## LiGa2SnSb [R3m], temperature: 300
Boltzmann equation in PET-MAD, on a structure that the potential relaxed and DFT didn't results
mean lattice thermal conductivity κ<sub>L</sub> at 300 K (BTE, machine learning potential): 8.83 W/(m K)
highest principal lattice thermal conductivity at 300 K from the Peierls–Boltzmann equation with a machine-learned force field: 9.56 W/(m K)
lattice thermal conductivity along the least conductive direction at 300 K (BTE, machine-learned potential): 7.38 W/(m K)
κ<sub>L</sub>,max/κ<sub>L</sub>,min at 300 K (MLIP, BTE): 1.29
isotropic average of κ<sub>l</sub> at 300 K in the absence of isotopic disorder (MLFF-based Boltzmann transport calculation): 8.98 W/(m K)
mean relative phonon linewidth at 300 K (BTE, machine-learning potential): 1.26 %

## Cs<sub>3</sub>CuSiTe<sub>4</sub> [P2<sub>1</sub>2<sub>1</sub>2<sub>1</sub>, orthorhombic], temperature: 300
Boltzmann equation in PET-MAD, on a structure that the potential relaxed and DFT didn't results
mean lattice thermal conductivity κ<sub>L</sub> at 300 K (BTE, machine learning potential): 0.25 W/(m K)
highest principal lattice thermal conductivity at 300 K from the Peierls–Boltzmann equation with a machine-learned force field: 0.27 W/(m K)
lattice thermal conductivity along the least conductive direction at 300 K (BTE, machine-learned potential): 0.23 W/(m K)
κ<sub>L</sub>,max/κ<sub>L</sub>,min at 300 K (MLIP, BTE): 1.16
isotropic average of κ<sub>l</sub> at 300 K in the absence of isotopic disorder (MLFF-based Boltzmann transport calculation): 0.25 W/(m K)
mean relative phonon linewidth at 300 K (BTE, machine-learning potential): 5.45 %

## Cu2AuVSe4 [P31], temperature: 300
Boltzmann equation in PET-MAD, on a structure that the potential relaxed and DFT didn't results
mean lattice thermal conductivity κ<sub>L</sub> at 300 K (BTE, machine learning potential): 0.81 W/(m K)
highest principal lattice thermal conductivity at 300 K from the Peierls–Boltzmann equation with a machine-learned force field: 1.04 W/(m K)
lattice thermal conductivity along the least conductive direction at 300 K (BTE, machine-learned potential): 0.70 W/(m K)
κ<sub>L</sub>,max/κ<sub>L</sub>,min at 300 K (MLIP, BTE): 1.49
isotropic average of κ<sub>l</sub> at 300 K in the absence of isotopic disorder (MLFF-based Boltzmann transport calculation): 0.81 W/(m K)
mean relative phonon linewidth at 300 K (BTE, machine-learning potential): 3.58 %

## Mg2BN2Cl [R-3m], temperature: 300
Boltzmann equation in PET-MAD, on a structure that the potential relaxed and DFT didn't results
mean lattice thermal conductivity κ<sub>L</sub> at 300 K (BTE, machine learning potential): 10.88 W/(m K)
highest principal lattice thermal conductivity at 300 K from the Peierls–Boltzmann equation with a machine-learned force field: 12.73 W/(m K)
lattice thermal conductivity along the least conductive direction at 300 K (BTE, machine-learned potential): 7.17 W/(m K)
κ<sub>L</sub>,max/κ<sub>L</sub>,min at 300 K (MLIP, BTE): 1.77
isotropic average of κ<sub>l</sub> at 300 K in the absence of isotopic disorder (MLFF-based Boltzmann transport calculation): 11.49 W/(m K)
mean relative phonon linewidth at 300 K (BTE, machine-learning potential): 1.35 %